DFT results

a-In–Ga–Zn–O with cation ratio In:Ga:Zn = 2:1:1, O atom (bonded to 2 In and 1 Zn; 3.47 Å from the defect) at an O vacancy holding one H (charge -1; as H on metal; the missing O was bonded to 1 In, 1 Ga and 2 Zn; nearest metals In at 1.8 Å, Zn at 2.0 Å, Zn at 2.3 Å, Ga at 2.7 Å and Ga at 3.5 Å) / DFT-r2SCAN (remark: not checked against measurements; a learned potential made the glass; it may ionize in a larger cell; metals trap two of the electrons, and in HSE06 such forms are almost never as stable as charge +1; without the cell's charged background, about 0.2 eV higher per unit of positive charge; with the core hole its sign may differ) / initial-state O 1s core-level binding energy shift relative to the O average in the defect-free film -0.63 eV / O 1s binding energy shift in the initial-state approximation, relative to the same atom without the defect -0.15 eV